fcc Au(111) on top of monoclinic BiO₂(111), fit 2 by r²SCAN+rVV10 => minimum atom–atom distance between film and substrate 2.13 angstrom, potential step due to the interface dipole -0.974 eV
tetragonal CoGa₃(001) on top of cubic AlSb(100) by r²SCAN+rVV10 => minimum atom–atom distance between film and substrate 2.30 angstrom, potential step due to the interface dipole -0.711 eV